First-principles data

r2SCAN+rVV10 gives TlYSe2 (space group R-3m, #166) (at a temperature of 300 K) a wavenumber below which vibrational modes carry 50% of the heat current of 32 cm^-1 and a wavenumber below which vibrational modes carry 90% of the heat current of 165 cm^-1.

r²SCAN gives Gd2OSe2 (space group Pnma, #62) (at a temperature of 300 K) a wavenumber below which vibrational modes carry 50% of the heat current of 41 cm^-1 and a wavenumber below which vibrational modes carry 90% of the heat current of 137 cm^-1.

r²SCAN predicts that Sr2CuF6 (space group Cmce, #64) (at a temperature of 300 K) has a wavenumber below which vibrational modes carry 50% of the heat current of 60 cm^-1 and a wavenumber below which vibrational modes carry 90% of the heat current of 183 cm^-1.

r²SCAN gives Sc2Te (space group Pnma, #62) (at a temperature of 300 K) a wavenumber below which vibrational modes carry 50% of the heat current of 45 cm^-1 and a wavenumber below which vibrational modes carry 90% of the heat current of 97 cm^-1.

r²SCAN predicts that alpha-ZnP2 (space group P43212) (at 600 K) has a wavenumber below which vibrational modes carry 50% of the heat current of 43 cm^-1 and a wavenumber below which vibrational modes carry 90% of the heat current of 85 cm^-1.

r²SCAN predicts that Sr6ZrO8 (space group Fm-3m, #225) (at a temperature of 600 K) has a wavenumber below which vibrational modes carry 50% of the heat current of 53 cm^-1 and a wavenumber below which vibrational modes carry 90% of the heat current of 164 cm^-1.

r²SCAN predicts that K3Cu3As2 (space group R-3m, #166) (at a temperature of 300 K) has a wavenumber below which vibrational modes carry 50% of the heat current of 30 cm^-1 and a wavenumber below which vibrational modes carry 90% of the heat current of 130 cm^-1.

r²SCAN gives SnSi2As4 (space group P-42m, #111) (at a temperature of 300 K) a wavenumber below which vibrational modes carry 50% of the heat current of 53 cm^-1 and a wavenumber below which vibrational modes carry 90% of the heat current of 111 cm^-1.

r²SCAN predicts that yttrium(III) fluoride (YF3) (space group Cmcm, #63) (at a temperature of 300 K) has a wavenumber below which vibrational modes carry 50% of the heat current of 94 cm^-1 and a wavenumber below which vibrational modes carry 90% of the heat current of 217 cm^-1.

r²SCAN gives Li4Al3Ge3O12Cl (space group P-43n) (at 600 K) a wavenumber below which vibrational modes carry 50% of the heat current of 49 cm^-1 and a wavenumber below which vibrational modes carry 90% of the heat current of 95 cm^-1.

r2SCAN+U gives iron(III) oxyfluoride (FeOF) (space group P42/m, #84) (at a temperature of 600 K) a wavenumber below which vibrational modes carry 50% of the heat current of 103 cm^-1 and a wavenumber below which vibrational modes carry 90% of the heat current of 253 cm^-1.

r²SCAN predicts that Ba3Sr2Si2N6 (space group C2/c, #15) (at a temperature of 300 K) has a wavenumber below which vibrational modes carry 50% of the heat current of 45 cm^-1 and a wavenumber below which vibrational modes carry 90% of the heat current of 184 cm^-1.

r²SCAN predicts that Ba3Al2F12 (space group Pnnm) (at 300 K) has a wavenumber below which vibrational modes carry 50% of the heat current of 41 cm^-1 and a wavenumber below which vibrational modes carry 90% of the heat current of 286 cm^-1.

r2SCAN+rVV10 predicts that CsErSiS4 (space group P212121, #19) (at a temperature of 300 K) has a wavenumber below which vibrational modes carry 50% of the heat current of 41 cm^-1 and a wavenumber below which vibrational modes carry 90% of the heat current of 125 cm^-1.

r2SCAN+U predicts that orthorhombic yttrium manganate (space group Pnma, #62) (at a temperature of 300 K) has a wavenumber below which vibrational modes carry 50% of the heat current of 80 cm^-1 and a wavenumber below which vibrational modes carry 90% of the heat current of 356 cm^-1.

r²SCAN predicts that Ca4Al2Si2O11 (space group C2, #5) (at a temperature of 600 K) has a wavenumber below which vibrational modes carry 50% of the heat current of 102 cm^-1 and a wavenumber below which vibrational modes carry 90% of the heat current of 504 cm^-1.

r²SCAN gives MnV2Se4 (space group C2/m) (at 600 K) a wavenumber below which vibrational modes carry 50% of the heat current of 62 cm^-1 and a wavenumber below which vibrational modes carry 90% of the heat current of 127 cm^-1.

r2SCAN+rVV10 gives beryllium telluride (BeTe) (space group R-3m, #166) (at a temperature of 600 K) a wavenumber below which vibrational modes carry 50% of the heat current of 56 cm^-1 and a wavenumber below which vibrational modes carry 90% of the heat current of 104 cm^-1.

r²SCAN gives Sr2BiAlS5 (space group Cmc21) (at 300 K) a wavenumber below which vibrational modes carry 50% of the heat current of 39 cm^-1 and a wavenumber below which vibrational modes carry 90% of the heat current of 209 cm^-1.

r2SCAN+rVV10 gives CuIn3P2Te2 (space group P-4m2, #115) (at a temperature of 600 K) a wavenumber below which vibrational modes carry 50% of the heat current of 36 cm^-1 and a wavenumber below which vibrational modes carry 90% of the heat current of 82 cm^-1.

r²SCAN gives SrAlIO6 (space group P-31c, #163) (at a temperature of 300 K) a wavenumber below which vibrational modes carry 50% of the heat current of 76 cm^-1 and a wavenumber below which vibrational modes carry 90% of the heat current of 186 cm^-1.

r²SCAN predicts that Cs4CaMg3F12 (space group R-3m) (at 300 K) has a wavenumber below which vibrational modes carry 50% of the heat current of 40 cm^-1 and a wavenumber below which vibrational modes carry 90% of the heat current of 215 cm^-1.

r²SCAN gives CaMnSe2 (space group R-3m, #166) (at a temperature of 300 K) a wavenumber below which vibrational modes carry 50% of the heat current of 79 cm^-1 and a wavenumber below which vibrational modes carry 90% of the heat current of 144 cm^-1.

r²SCAN gives Sr2Sb2O5 (space group Pnma) (at 600 K) a wavenumber below which vibrational modes carry 50% of the heat current of 40 cm^-1 and a wavenumber below which vibrational modes carry 90% of the heat current of 133 cm^-1.